[r²SCAN] VRh (Cmmm): dω/dP of the highest-frequency phonon = 3.0 cm-1/GPa, mode Grüneisen parameter γ(ω_max) = 2.38, lowest mode gamma of vibrations at 50 cm-1 or higher = 1.8, bulk modulus B = 223 GPa